First-principles data

formula, symmetry, system, method, remark, result
titanium disilicide, "Fddd, orthorhombic", "freestanding 1.24-nm-thick (111)-oriented thin film, with a the shortest axis and c the longest, 20 atomic layers, both faces Si-terminated and cut 0.28 Å above the next Si layer", RPBE on rescaled r2SCAN geometries, not checked against measurements; partly reconstructed from the ideal cut, excess energy with respect to bulk at 0 K with diamond-cubic silicon as the reference for surplus atoms 0.244 eV/atom; E_excess/A_nominal at 0 K (surplus atoms vs. diamond Si) 1.70 J m-2
Al, Fm-3m, "free-standing 0.87 nm diameter [100] nanowire, 15 atoms per repeat", PBEsol on rescaled r2SCAN geometries, not checked against measurements, excess energy with respect to bulk at 0 K 0.587 eV/atom; excess energy normalized by the nominal surface area at 0 K 1.27 J m-2